DFT results

- amorphous SiO$_{2}$ with 4.1×10¹⁴ OH/cm², reaction [C6H5O3P]H* + MoO2Cl2 → [C6H5O3P]MoO2Cl* + HCl at a full inhibitor layer of phenylphosphonic acid (bound by PhPO3H2 + OH* → PC6H6O3* + H2O; 3.4 per nm²), 1.45 nm² supercell, gas pressure 10 Pa: transition-state theory on HSE06-D3(BJ)//r2SCAN+rVV10 (remark: not checked against measurements; one patch of a glass that a learned potential made; the slab has a lower form; with estimated vibrations) Arrhenius activation energy of the surface reaction starting from the adsorbed state at 400 °C 1.33 eV, lg(k/s⁻¹) for the reaction starting from the adsorbed state, 400 °C 3.3, log10 of the reactive uptake coefficient at 400 °C -6.2
- bare W(110) surface, reaction [C3H5O]* + MoCl5 → Cl* + [C3H5O]MoCl4 at a full inhibitor layer of acetone (bound by acetone → C3H5O* + ½ H2; 4.7 per nm²), 1.48 nm² supercell, gas pressure 10 Pa: transition-state theory on optB88-vdW//r2SCAN+rVV10 (remark: not checked against measurements; each molecule is taken to wait as the bound ion; from a constrained structure, not a true saddle; the adsorbed precursor is ionized, so this holds only at about one per cell; the top may be a constrained point on the way into the layer; with estimated vibrations) Arrhenius activation energy of the surface reaction starting from the adsorbed state at 400 °C 1.47 eV, lg(k/s⁻¹) for the reaction starting from the adsorbed state, 400 °C 1.2
- hydroxylated hexagonal La2O3(0001), with 10.0 OH per nm², reaction [C4H9S]* + Ru(EtCp)2 → EtCp* + [C4H9S]Ru(EtCp) (Ru(EtCp)2 = bis(ethylcyclopentadienyl)ruthenium) at a full inhibitor layer of butanethiol (bound by BuSH + OH* → C4H9S* + H2O; 5.8 per nm²), 1.20 nm² cell, gas at 10 Pa: transition-state theory on rev-vdW-DF2//r2SCAN+rVV10 (remark: not checked against measurements; crowded by its periodic images; from a constrained structure, not a true saddle; the slab has a lower form; the surface has many forms, and lower ones may exist; with estimated vibrations) Arrhenius activation energy of the surface reaction starting from the adsorbed state at 250 °C 10.80 eV, lg(k/s⁻¹) for the reaction starting from the adsorbed state, 250 °C -91.3
- amorphous HfO$_{2}$ with 6.7×10¹⁴ OH/cm², reaction O-H* + ZnEt2 → O-ZnEt* + C2H6 (ZnEt2 = diethylzinc) at a full inhibitor layer of aniline (bound by aniline + OH* → C6H6N* + H2O; 4.2 per nm²), less one molecule per cell,, 1.19 nm² supercell, gas pressure 10 Pa: transition-state theory on optB88-vdW//r2SCAN+rVV10 (remark: not checked against measurements; one patch of a glass that a learned potential made; with estimated vibrations) Arrhenius activation energy of the surface reaction starting from the adsorbed state at 250 °C 0.58 eV, lg(k/s⁻¹) for the reaction starting from the adsorbed state, 250 °C 6.1, log10 of the back-reaction rate constant in s⁻¹ at 250 °C -1.8, log10 of the reactive uptake coefficient at 250 °C -4.1